Simulation summary

compound	symmetry	case	expt.	method	remark	result
Sc5Pt4Zn	P4/mmm	-	-	MACE-MPA-0 (machine-learned potential)	-	formation energy -1.07 eV/atom
MoMnO₄	P4/nbm	lattice fixed to that of CaMoO₄	unstrained MoMnO4 (C2/m): refractive index = 2.11 (mean index, strongly birefringent)	DFT (PBEsol)	-	onset of strong absorption (10 per μm) 2.632 eV; reflectance at 589 nm 24.87 %; refractive index at 589 nm 2.974; extinction coefficient at 589 nm 0.207; refractive index at 193 nm 2.019; extinction coefficient at 193 nm 1.378
WGeO4	Pnna	-	-	DFT (PBEsol)	-	hole mass (harmonic mean over directions) 2.571 m_e
Al₄Co₂TaTi	Pmm2	ε_biax = +0.75% in the (010) plane	-	PET-OMat-S (machine-learned potential)	-	volume 14.5 Å³/atom
BaEuIrZn6	P3m1	-	-	BEEF-vdW	-	density of states within about 0.2 eV of the Fermi level 0.583 states/eV per atom; spin polarisation near the Fermi level 17.86 %; largest spin moment on one atom 6.583 μB
Al₂La₆O	Fm3̄m	-	-	r2SCAN meta-GGA	-	density of states within about 0.2 eV of the Fermi level 0.846 states/eV per atom; shear modulus (Hill average) 27.11 GPa; Young's modulus (Hill average) 66.70 GPa; elastic constant C11 79.60 GPa; elastic constant C12 22.02 GPa; elastic constant C44 26.04 GPa
VNiLa₂O₆	R3̄	pressurized to 3 GPa	-	r²SCAN+rVV10	-	volume 11.5 Å³/atom
Ni₅FeAs	P4/mmm	-	-	DFT (PBEsol)	-	lattice constant a 3.571 Å; lattice constant c 6.410 Å; density 8.617 g/cm³; mean distance to the nearest neighbour 2.372 Å; shortest distance from Fe to its first shell of neighbours 2.467 Å; longest distance from Fe to its first shell of neighbours 2.525 Å
SnO₂	I4̄2d	-	SnO2 (tetragonal, P42/mnm): band gap = 3.6 eV	DD-RSH-CAM	-	calculated smallest direct gap 6.690 eV
Au₂Ag₂Mg₆Ba	Amm2	-	-	r2SCAN meta-GGA	-	volume 22.1 Å³/atom
ZnPd₂Ag	Fm3̄m	-	-	DFT (PBEsol)	doubtful	mean Fermi velocity 8.991 10⁵ m/s
SnBr2	P42/mnm	-	-	DFT-LDA	-	volume 34.8 Å³/atom